First-principles data

Task: estimate the r2SCAN linear response result for Li2MnSiO4 (#1) (transition: Curie).
Answer: θ_CW (linear response) -242 K